Simulation summary

| crystal | theory | remark | result |
|---|---|---|---|
| single palladium adatom on the clean tantalum-terminated (0001) surface of θ-TaN | transition-state theory on rev-vdW-DF2 | the same calculation in r2SCAN+rVV10 missed its lab check on barriers | rate per path of hopping in the easiest direction (25 °C) 420000 s⁻¹; rate per path of hopping in the easiest direction (100 °C) 9.6e+06 s⁻¹; rate per path of hopping in the easiest direction (250 °C) 3.4e+08 s⁻¹; rate per path of hopping in the easiest direction (400 °C) 2.4e+09 s⁻¹ |
| isolated Rh adatom on the bare RuAl(110) surface | transition-state theory on rev-vdW-DF2 | the same calculation in r2SCAN+rVV10 missed its lab check on barriers | rate per path of hopping in the easiest direction (25 °C) 8200 s⁻¹; rate per path of hopping in the easiest direction (100 °C) 350000 s⁻¹; rate per path of hopping in the easiest direction (250 °C) 2.5e+07 s⁻¹; rate per path of hopping in the easiest direction (400 °C) 2.7e+08 s⁻¹ |
| a single Rh adatom on Rh(111) with Sb in a quarter of its top layer | transition-state theory on RPBE with PBEsol's prefactor | not checked against measurements; the added element's arrangement is assumed; only a scale, as the barrier is under 3 kT | rate per path of hopping in the easiest direction (250 °C) 8.9e+10 s⁻¹; rate per path of hopping in the easiest direction (400 °C) 1.7e+11 s⁻¹ |
| a single Ru adatom on Mo(110) with Zn in a quarter of its top layer | transition-state theory on r2SCAN+rVV10 | not checked against measurements; the added element's arrangement is assumed | rate per path of hopping in the easiest direction (25 °C) 1.2e-08 s⁻¹; rate per path of hopping in the easiest direction (100 °C) 0.00014 s⁻¹; rate per path of hopping in the easiest direction (250 °C) 5.7 s⁻¹; rate per path of hopping in the easiest direction (400 °C) 2100 s⁻¹ |